DFT results

- α-quartz SiO2(10-10) with 7.6 vicinal silanols per nm², after adsorbing 0.8 HCl per nm², lateral cell area of 1.31 nm²: r2SCAN+rVV10 vacuum level offset between the modified and unmodified surfaces (modified minus unmodified), referenced to the bulk-like region of the slab 0.15 eV
- S-substituted anatase TiO$_2$(001) (10.9 O per nm² replaced by S, starting from the bare surface), lateral cell area of 1.28 nm²: HSE06//r2SCAN+rVV10 (remark: a rebuilt layer, which a real surface needn't reach; the starting surface has a lower form) vacuum level offset between the modified and unmodified surfaces (modified minus unmodified), referenced to the bulk-like region of the slab 1.39 eV
- hydroxylated monoclinic ZrO2(001), with 7.5 bridging OH per nm², after replacing 7.5 OH per nm² by F, 1.07 nm² cell: r2SCAN+rVV10 vacuum level offset between the modified and unmodified surfaces (modified minus unmodified), referenced to the bulk-like region of the slab 0.88 eV
- clean (2×2) adatom-reconstructed Si(111) surface, with rest atoms, after uptake of 5.2 I atoms/nm², lateral cell area of 1.53 nm²: rev-vdW-DF2//r2SCAN+rVV10 (remark: a rebuilt layer, which a real surface needn't reach; r2SCAN+rVV10 missed its lab check on level shifts) vacuum level offset between the modified and unmodified surfaces (modified minus unmodified), referenced to the bulk-like region of the slab 0.23 eV